Computed values

According to PBEsol, Zn_Al in Li3Al2 in #166 (7.14% Zn-doped) has a density of states within about 0.4 eV of the Fermi level of 0.205 states/eV per atom.